DFT results

Formula, Symmetry, Case, Functional, Result
In2PAs, #156, "biaxially strained by +2.4% in the (0001) plane, cell otherwise fixed", GFN1-xTB (tight binding), lowest Γ-point phonon frequency excluding acoustic modes (imaginary reported as negative) 27.85 cm-1
CuAgF6, #149, under +2.4% shear between [11-20] and [1-100], r2SCAN meta-GGA, lowest Γ-point phonon frequency excluding acoustic modes (imaginary reported as negative) 136.3 cm-1
GaRh7, #225, -, r2SCAN meta-GGA, lowest Γ-point phonon frequency excluding acoustic modes (imaginary reported as negative) 110.7 cm-1
Ti3C, #167, -, SevenNet-0 (machine-learned potential), lowest Γ-point phonon frequency excluding acoustic modes (imaginary reported as negative) 111.0 cm-1
ZrHfSi4C6, #8, -, PET-MAD-S 1.6 (machine-learned potential), lowest Γ-point phonon frequency excluding acoustic modes (imaginary reported as negative) 115.6 cm-1
NaRb2P, #194, -, GGA-PBEsol, lowest Γ-point phonon frequency excluding acoustic modes (imaginary reported as negative) 54.55 cm-1
La2TaNb3Ir4, C222, -, HSE06 hybrid DFT, lowest Γ-point phonon frequency excluding acoustic modes (imaginary reported as negative) 81.65 cm-1
AuNaS2, #12, -, PET-OMAD-S (machine-learned potential), lowest Γ-point phonon frequency excluding acoustic modes (imaginary reported as negative) 93.93 cm-1; average κL at 300 K 4.234 W m⁻¹ K⁻¹; mean κ_lat of the monoisotopic crystal at T = 300 K 4.246 W m⁻¹ K⁻¹
Al2GaFe3, #123, -3.6% (001) biaxial strain, PET-OMat-S (machine-learned potential), lowest Γ-point phonon frequency excluding acoustic modes (imaginary reported as negative) 128.2 cm-1
Cd2Fe3Si, R-3m, +1.6% biaxial strain in the (0001) plane, HSE06 hybrid DFT, lowest Γ-point phonon frequency excluding acoustic modes (imaginary reported as negative) 100.0 cm-1
Cs2CaH4, I4/mmm, -, GGA-PBEsol, lowest Γ-point phonon frequency excluding acoustic modes (imaginary reported as negative) 50.31 cm-1; average high-frequency dielectric constant 3.423; orientationally averaged refractive index in the long-wavelength limit 1.850; optical birefringence (extraordinary minus ordinary) -0.019
Sr2STe, P4/mmm, on the lattice of Ba2STe, r2SCAN meta-GGA, lowest Γ-point phonon frequency excluding acoustic modes (imaginary reported as negative) -57.43 cm-1
InS, Pnnm, -, GGA-PBEsol, lowest Γ-point phonon frequency excluding acoustic modes (imaginary reported as negative) 40.76 cm-1; average high-frequency dielectric constant 10.51; orientationally averaged refractive index in the long-wavelength limit 3.242
K2CsI3, #164, -, r2SCAN meta-GGA, lowest Γ-point phonon frequency excluding acoustic modes (imaginary reported as negative) 38.40 cm-1
Ge2O3, #148, -, DFT-LDA, lowest Γ-point phonon frequency excluding acoustic modes (imaginary reported as negative) 146.1 cm-1
AuTa, #123, -, HISS, lowest Γ-point phonon frequency excluding acoustic modes (imaginary reported as negative) 111.6 cm-1